DFT results

According to HSE06 on r2SCAN geometries, an O atom (neighbours In at 2.09 Å (which has 3 O), In at 2.09 Å (6 O), In at 2.12 Å (6 O); 2.88 Å from the defect) at an O vacancy holding one H (charge 0; as H on metal; the missing O was bonded to 1 In, 1 Ga and 2 Zn; nearest metals Ga at 1.9 Å, Zn at 2.4 Å, Zn at 2.5 Å, In at 2.9 Å and Ga at 3.4 Å) in amorphous InGaZnO4 (cooled at 270 K/ps) (remark: a learned potential made the glass; this form is never the stable one in HSE06) has a s-orbital spin population in the atom's PAW sphere of 0.006 electrons and an atomic p spin population (PAW sphere) of 0.054 electrons.